HfSnS2Te2 in P-3m1, no. 164, neutral S vacancy defect (Vac_S), cell size N_atoms = 24 by rVV10 -> density of states within about 0.4 eV of the Fermi level 0.283 states/eV per atom
Ca4CuGa in I422, no. 97, neutral Cu vacancy defect (Vac_Cu), 24-site supercell, all Δμ = 0 relative to the elemental phases by AM05 (remark: doubtful: it includes the strain energy of another functional's geometry) -> defect formation energy 0.23 eV